Calculated properties

LDA (VWN) gives Co$_2$NiSi$_6$ (space group P$\bar{3}$m1) a theoretical band gap of 0.00 eV.
HSE06 gives a 2D sheet of Hf$_2$S$_3$Se$_3$Ti a theoretical band gap of 1.05 eV.
HSE06 gives AlBN2 (space group P3m1) (-4.5% biaxial strain in the (0001) plane, other dimensions held) a theoretical band gap of 4.84 eV.
HSE06 predicts that CrKLaO$_3$ (space group C2) (biaxially strained by +2.4% in the (001) plane, cell otherwise fixed) has a theoretical band gap of 2.43 eV.